Computed values

1. Rb3SbF6 in R3, O at the F position (site 1 of 2), 1 of 24 replaced: r2SCAN net spin moment of the cell 1 μB, largest spin moment on one atom 0.299 μB
2. beta-Li3PO4 in Pmn21, Br substituting for O (site 3 of 3), 1 in 16: optPBE-vdW net spin moment of the cell 1 μB, largest spin moment on one atom 0.267 μB
3. ordered InP0.5As0.5 in P3m1, neutral P vacancy (site 3 of 4), supercell size: 48 atoms: r2SCAN+D3(BJ)-ATM (remark: doubtful: the moment doesn't fit the electron count, so bands are partly filled on this k-mesh) net spin moment of the cell 0.875 μB, largest spin moment on one atom 0.074 μB
4. Ba3Sc2WO9 in P-3m1, neutral O vacancy (next to 2 Sc), 30-atom cell: LDA (remark: doubtful: the moment doesn't fit the electron count, so bands are partly filled on this k-mesh) net spin moment of the cell 0.605 μB, largest spin moment on one atom 0.089 μB
5. MgAg2GaF7 weberite, O at the F position (next to 1 Ga), 1 of 28 replaced: r2SCAN net spin moment of the cell 1 μB, largest spin moment on one atom 0.351 μB
6. RbFeSe2 in C2/c, Cl at the Se position, 1 of 16 replaced: r2SCAN+rVV10 net spin moment of the cell 1 μB, largest spin moment on one atom 3.564 μB
7. MgCo in Fd-3m, neutral Mg vacancy, supercell size: 24 atoms: PBEsol (remark: doubtful) net spin moment of the cell 13.83 μB
8. InAl2BP4 in Cm, neutral P vacancy (site 3 of 4), supercell size: 32 atoms: LDA (remark: doubtful) net spin moment of the cell 0.001 μB, largest spin moment on one atom 0.000 μB